First-principles data

4H-SiC in P6<sub>3</sub>mc, No. 186, O<sub>i</sub>-N<sub>i</sub> complex, 4H polytype, charge +2, spin 1/2, about Cs symmetry / r²SCAN on HSE06 geometries / total spin population on the C atoms 0.47 electrons / total spin population on the N atoms 0.32 electrons / total spin population on the O atoms 0.01 electrons / total spin population on the Si atoms 0.20 electrons